First-principles data

- RuB4 (Pnnm), uniaxially strained by -2.4% along [100]: PET-OMAD-S (machine-learned potential) energy relative to the unstrained cell 3.866 meV/atom, uniaxial stress, positive in tension -5.926 GPa
- ordered Cd0.75Zn0.25S0.75Se0.25 (Pm), uniaxially strained by +1.5% along [010]: PET-MAD-S 1.6 (machine-learned potential) energy relative to the unstrained cell 0.912 meV/atom, uniaxial stress, positive in tension 0.789 GPa
- GaAlNAs (P3m1), -2% biaxial strain in the (0001) plane: PET-OMAD-S (machine-learned potential) energy relative to the unstrained cell 6.283 meV/atom, mean in-plane stress, positive in tension -3.375 GPa
- Bi2TiWO8 (C2), +2.4% uniaxial deformation along [010], cell otherwise fixed: PET-OMat-S+D3(BJ) (machine-learned potential) energy relative to the unstrained cell 4.073 meV/atom, uniaxial stress, positive in tension 4.048 GPa
- ordered HgS0.6Se0.2Te0.2 (R3m), biaxially strained by -4.5% in the (0001) plane: PBE+D3 energy relative to the unstrained cell 26.20 meV/atom, mean in-plane stress, positive in tension -3.242 GPa
- NaAuTe (P6_3/mmc), uniaxially strained by -1% along [0001]: DFT-PBE energy relative to the unstrained cell 0.293 meV/atom, uniaxial stress, positive in tension -0.239 GPa
- Pt2AuAg (P2/m), biaxially strained by +1.5% in the (001) plane: EAM (force field) energy relative to the unstrained cell 5.364 meV/atom, mean in-plane stress, positive in tension 3.535 GPa
- ferroelectric LiTaO3, biaxially strained by -1.2% in the (0001) plane: DFT-PBE energy relative to the unstrained cell 2.575 meV/atom, mean in-plane stress, positive in tension -2.867 GPa